DFT results

crystal	symmetry	case	method	remark	Ω_rel for q = +1 with EF at the valence-band maximum [Å³]	trace of the relaxation volume tensor for q = +1, EF at the CBM [Å³]	∂E^f/∂ε_biax, (001) plane, tensile ε > 0, q = +1, EF = VBM [meV/%]	lowest slope of formation energy vs. tensile strain among defect orientations, uniaxial stress along [100], charge +1, Fermi level at the valence band maximum [meV/%]	formation energy change per unit tensile strain under [100] uniaxial stress, highest value over orientations, q = +1, EF at the valence band maximum [meV/%]
alpha-quartz SiO2	P3221	S on O's site next to interstitial F, in its lowest form at each charge	r2SCAN meta-GGA	not checked against measurements	25.3	40.2	-97	-53	-18